formula  space group  functional  computed VBM–CBM gap [eV]
BaLu2O2  I4/mmm  SCAN  0.00